First-principles data

We ran GGA-PBEsol on Ti2SrKO6 (#123) and found that its lowest zone-center optical phonon frequency (negative if imaginary) is 52.78 cm-1, its ρph(300 K) in the ab plane is 55.93 uOhm cm, its ρc (phonon-limited, 300 K) is 52.96 uOhm cm, its electron-phonon mass enhancement parameter λ is 0.230 and its mean free path of electrons at 300 K is 4.277 nm.